PET-OMat-S (machine-learned potential) run on cubic Hg₄Se₃Te [P-43m] finished: formation energy = -0.18 eV per atom
r2SCAN run on monoclinic GeO₈Si₂Sn [P2/m] (remark: doubtful: it includes the strain energy of another functional's geometry) finished: formation energy = -2.30 eV per atom
MACE-MPA-0+D3(BJ) (machine-learned potential) run on SnZnO2 [P21/m] finished: formation energy = -1.38 eV per atom
PET-OMat-S (machine-learned potential) run on NbTa [Pm-3m] finished: formation energy = 0.00 eV per atom
PBEsol run on rhombohedral Co₃NiSi₈ [R-3m] finished: formation energy = -0.57 eV per atom
MACE-MPA-0 (machine-learned potential) run on trigonal CMoNNb [P3m1] finished: formation energy = -0.40 eV per atom
r2SCAN run on Zr3Si4C3Ge4 [R3m] (remark: doubtful: it includes the strain energy of another functional's geometry) finished: formation energy = 0.17 eV per atom
PET-OMat-S+D3(BJ) (machine-learned potential) run on trigonal Ga₂SSe [P3m1], P3m1 order with 17% unlike pairs finished: formation energy = -0.63 eV per atom
SCAN run on trigonal Ag₂NiPt [P3m1] (remark: doubtful: it includes the strain energy of another functional's geometry) finished: formation energy = 0.04 eV per atom
PET-OMat-S (machine-learned potential) run on PbGe9 [Imm2] finished: formation energy = 0.07 eV per atom
PW91 run on SnGeSe2 [Cm] finished: formation energy = -0.33 eV per atom
PET-OMat-S (machine-learned potential) run on cubic AlN (aluminum nitride) [F-43m] finished: formation energy = -1.45 eV per atom; vs lab value: AlN (P63mc): formation enthalpy = -1.658 eV/atom (single crystal, 298.15 K, direct nitridation calorimetry)
SevenNet-0 (machine-learned potential) run on monoclinic Ge₄Ni₃Pd [Pm] finished: formation energy = -0.34 eV per atom
RPBE run on rhombohedral HfMg₂O₆Si [R3] (remark: doubtful: it includes the strain energy of another functional's geometry) finished: formation energy = -2.64 eV per atom
LDA run on SnSi2CGe2 [P3m1] (remark: doubtful: it includes the strain energy of another functional's geometry) finished: formation energy = 0.31 eV per atom
PBE run on orthorhombic GaInSe₂ [I222] finished: formation energy = -0.43 eV per atom
r2SCAN run on cubic perovskite lead metastannate [Pm-3m] finished: formation energy = -1.58 eV per atom
rSCAN run on orthorhombic O₅S₄W₃ [Amm2] (remark: doubtful: it includes the strain energy of another functional's geometry) finished: formation energy = -1.25 eV per atom
PBEsol run on rhombohedral FMn₂N [R-3m] (remark: not the ground state; doubtful: it includes the strain energy of another functional's geometry) finished: formation energy = -0.61 eV per atom
optB86b-vdW run on tetragonal As₂GaIn₃P₂ [P-4m2] (remark: doubtful: it includes the strain energy of another functional's geometry) finished: formation energy = -0.21 eV per atom
LDA run on cubic NaNbS₆Sr₂ [Fm-3m] (remark: doubtful: it includes the strain energy of another functional's geometry) finished: formation energy = -1.16 eV per atom
r2SCAN run on Cd5MgS6 [Cm] finished: formation energy = -0.94 eV per atom
PET-OMat-S (machine-learned potential) run on GeMg2Se3 [P-3m1] finished: formation energy = -0.87 eV per atom
PBE run on In2PSb [P-4m2], P-4m2 order with 50% unlike pairs finished: formation energy = -0.13 eV per atom
PBE run on α-quartz germanium dioxide [P3₂21] finished: formation energy = -1.43 eV per atom; vs lab value: formation enthalpy = -551 kJ/mol (hexagonal, 298 K)
MACE-MPA-0 (machine-learned potential) run on tetragonal Ge₃O₉SnTi₂ [P4/mmm] finished: formation energy = -1.76 eV per atom
r2SCAN+D4 run on cinnabar-type mercury telluride (remark: doubtful: it includes the strain energy of another functional's geometry) finished: formation energy = -0.14 eV per atom; vs lab value: HgTe (F-43m): formation enthalpy = -7.6 kcal/mol (298 K)
PBE run on MgHgTe2 [P3m1] finished: formation energy = -0.51 eV per atom
PBE run on tetragonal GeSi₉ [I-4m2] (remark: doubtful: it includes the strain energy of another functional's geometry) finished: formation energy = 0.01 eV per atom
PBE run on rhombohedral CuO₃Ta [R-3c] (remark: doubtful: it includes the strain energy of another functional's geometry) finished: formation energy = -1.99 eV per atom
PET-OMat-S (machine-learned potential) run on monoclinic C₂N₄NbTa₅ [Cm] finished: formation energy = -0.90 eV per atom
rSCAN run on monoclinic O₆Si₂Sn [C2] (remark: doubtful: it includes the strain energy of another functional's geometry) finished: formation energy = -2.45 eV per atom